Calculated properties

ordered Sn0.2Ge0.4Si0.4 (space group Cm, No. 8) (ε_biax = +1% in the (001) plane) was studied in DFT (PBE), where its theoretical VBM–CBM gap equals 0.27 eV. Within DFT (PBE), niobium pentoxide (space group Pbam, No. 55) (ε_biax = -0.75% in the (010) plane) is found to have a theoretical VBM–CBM gap of 2.54 eV. As measured, unstrained Nb2O5 (amorphous) has a band gap of 3.4 eV. HgCd2S2Se (space group P3m1, No. 156) (under 1 GPa) was studied in HSE06@PBE, where its theoretical VBM–CBM gap equals 0.98 eV. SnInLiO4 (space group Pmc21, No. 26) was studied in HSEsol, where its theoretical VBM–CBM gap equals 3.60 eV. Within SCAN, ordered Cd0.75Zn0.25Te0.5Se0.5 (space group Pm, No. 6) (-2.25% biaxial strain in (001), no Poisson relaxation) is found to have a theoretical VBM–CBM gap of 0.86 eV. silver bromide (space group Fm-3m, No. 225) (in the unit cell of AgCl) was studied in PBE+D3, where its theoretical VBM–CBM gap equals 0.52 eV. In the lab, unstrained AgBr (NaCl structure, Fm-3m) shows a band gap of 2.68 eV (indirect, at low temperature). cubic perovskite potassium magnesium fluoride (ε_biax = +1% in the (110) plane) was studied in DFT (PBE), where its theoretical VBM–CBM gap equals 6.87 eV. YLa (space group R3m, No. 160) (ε_biax = -0.5% in the (0001) plane) was studied in DFT-LDA, where its theoretical VBM–CBM gap equals 0.00 eV. When unstrained YLa (phase not stated) is measured, the band gap is 0 eV (a metal, no gap).